Calculated properties

Within r²SCAN+rVV10, the etch step (*Si)2SiBr2 → the surface without it + SiBr2(g) (SiBr2 leaving; once the site has reacted with 1 HBr) on Si(100)-2×1 with the dangling bond of every dimer atom saturated by one H (1.18 nm² cell) (remark: the saddle covers only part of the step) is found to have a Si-Si distance at the transition state (a bond that the reaction breaks, shorter of two) of 2.40 Å and a Si-Si distance at the transition state (a bond that the reaction breaks, longer of two) of 3.49 Å.